First-principles data

monoclinic vanadium pentasulfide (V₂S₅) (C2/c, no. 15) was studied in r2SCAN+D3(BJ), where its largest spin moment on one atom equals 1.799 μB. In the lab, AlMnF5 (phase not stated) shows an ordered moment of 4.05 μB (for Mn, 1.2 K). orthorhombic AlMnF₅ (Immm, no. 71) was studied in DFT (r2SCAN), where its largest spin moment on one atom equals 4.363 μB.